{"compound": "ordered Ba0.25Sr0.75S", "space_group": "P4/mmm", "method": "DFT (r2SCAN)", "hole mass (harmonic mean over directions) [m_e]": 0.582}